Calculated properties

| Formula | Space group | Method | m$_e$* [m₀] |
|---|---|---|---|
| LaAgC$_2$O$_6$ | C2/c | r²SCAN | 0.85 |
| CsAgHBr3 | C2/m | r2SCAN+rVV10 | 0.57 |
| BiY$_3$Na$_4$O$_8$ | R$\bar{3}$m | r²SCAN | 2.90 |
| MnFe$_2$Ti$_3$P$_6$O$_{24}$ | P1 | r2SCAN+U | 44.00 |
| C6H4Cl2O2S | P21/c | r2SCAN+rVV10 | 1.90 |
| C$_{10}$H$_{17}$N$_7$O$_2$ | P$\bar{1}$ | r2SCAN+rVV10 | 34.00 |
| BaCsPS$_4$ | Pnma | r2SCAN+rVV10 | 0.67 |
| K$_2$HfBr$_6$ (potassium hexabromohafnate) | Fm$\bar{3}$m | r2SCAN+rVV10 | 1.60 |
| Tl3TaSe2S2 | Fmm2 | r2SCAN+rVV10 | 0.88 |
| NpAuKTe$_3$ | Cmcm | r2SCAN+rVV10 | 3.70 |
| HgB$_{12}$H$_{12}$ | C2/c | r²SCAN | 1.70 |
| TiSc$_2$Cs$_2$S$_6$ | C2/m | r2SCAN+rVV10 | 1.40 |
| ZrHSI | R3m | r2SCAN+rVV10 | 1.10 |
| Ag2V2O7 | C2/m | r²SCAN | 2.70 |
| Ga$_2$GeBr$_6$Cl$_2$ | P$\bar{3}$ | r2SCAN+rVV10 | 0.54 |
| Cs6NpO6 | R-3 | r²SCAN | 1.50 |